r2SCAN+rVV10 run on BaMnP2S8 in P-3 finished: formation energy = -0.87 eV per atom
r2SCAN meta-GGA run on In10N2As3PSb4 in Pm (remark: doubtful: it includes the strain energy of another functional's geometry) finished: formation energy = -0.07 eV per atom